First-principles data

Within r²SCAN+rVV10, the etch step (*O)HfF3 + H2O(g) → *OH + HfF3(OH)(g) (H2O breaking the last Hf-O back bond; once the site has reacted with 2 HF; Hf in place of the reacting Si atom; the site also has a dative bond to *OH) on α-cristobalite SiO2(101) with 4.9 single silanols per nm² (1.63 nm² cell) (remark: the reference surface relaxed to a lower form; the saddle covers only part of the step; so low a frequency is only rough) is found to have a lower bound on the transition state's imaginary frequency of 151 cm-1.